DFT results

Formula; Symmetry; Case; Functional; Remark; Ionization energy [eV]; expt.
ZrO2; P42/nmc; (100) surface, 10.8 Å film; DFT-PBEsol; -; 5.79; -
ZnPS3; C2/m; sheet, 2 layers; rev-vdW-DF2; -; 6.21; -
Hf3ZrS5Se3; Pm; freestanding sheet, 2-layer-thick film; HSE06@PBE; -; 6.38; -
In2Ga3PAs4 (100) surface; I-4m2; d_slab = 8.2 Å; TPSS; -; 4.91; -
In2AlP3; I-4m2; (100) surface, 8.1 Å film; DFT (LDA); -; 5.52; -
InGaAl3As5 (100) surface; Imm2; d_slab = 6.1 Å; PBEsol+D3(BJ); -; 4.98; -
ScAlO3 (11-20) surface; R3c; d_slab = 7.5 Å; DFT (LDA); -; 6.87; -
Ga2AlPAs2 (010) surface; Imm2; d_slab = 17.8 Å; DFT-r2SCAN; -; 5.45; -
MgCdZn2Te4 (010) surface; Cm; d_slab = 8.8 Å; LAK; -; 5.58; -
Si2CGe (100) surface; Pmn21; d_slab = 8.5 Å; DFT-PBEsol; -; 4.83; -
InB3P2Sb2 (11-20) surface; R3m; d_slab = 7.4 Å; DFT-PBE; -; 4.94; -
B1 RbF (001) surface; -; d_slab = 11.2 Å; HSE06@PBE; -; 7.44; -
Rb4HCl3; P4/mmm; (110) surface, 16.2 Å film; PBE0@PBE; -; 5.02; -
GeH; -; v_Ge (q = 0) defect in a sheet, supercell of 36 atoms; rSCAN; -; 5.15; -
SrCaGe (001) surface; Pnma; d_slab = 13.8 Å; DFT-PBE; -; 2.54; -
Mo2SSe2Te; P21/m; freestanding sheet, 1-layer; DFT-r2SCAN; doubtful; 5.27; -
In2O3; -; (0001) surface slab, roughly 10 angstroms thick; HSE06@PBE; -; 7.73; -
LiOH; P4/nmm; freestanding sheet, 3-layer-thick film; PBE+D3(BJ); -; 4.95; -
WSeTe; P-3m1; freestanding sheet, 4-layer-thick film; rev-vdW-DF2; -; 4.37; -
HfZrO4; P21/m; (010) surface, 3.6 Å film; HSE06@PBE; -; 7.25; -
zinc-blende GaN; F-43m; (110) surface, 6.4 Å film; WC; -; 5.86; "GaN (P63mc): ionisation energy = 7.5 eV (p-type; sum of electron affinity and band gap)"
3R-GaSe; -; freestanding sheet, 1-layer; DFT-PBE; -; 5.84; GaSe (phase not stated): ionisation energy = 5.4 eV
hexagonal delafossite ScCuO2 (11-20) surface; -; d_slab = 8.1 Å; DFT-PBE; -; 4.25; -
Sn3ZnO4; I4mm; freestanding sheet, 1-layer; PBEsol+D3; doubtful; 5.13; -